Computed values

M05-2X gives GdRbTe2 (R-3m) a largest on-site spin moment of 7.016 μ_B.